Calculated properties

According to HISS, near-interfacial V_O defect with one N atom added, a-SiO2 on a-InGaZnO4 (6.4 Å into the a-InGaZnO4 from interface 1) (remark: one site in one model; a nearby site is lower; a lower state of another sort isn't counted; a lower structure may be missing; not checked against measurements) has an energy required to remove the N atom to a free neutral atom at fixed defect charge +2 of 3.10 eV.
According to DFT-HSE06, near-interfacial V_O defect with one N atom added, a-Al2O3 on a-InGaZnO4 (1.6 Å into the a-InGaZnO4 from interface 2) (remark: one site in one model; not checked against measurements) has an energy required to remove the N atom to a free neutral atom at fixed defect charge 0 of 3.58 eV.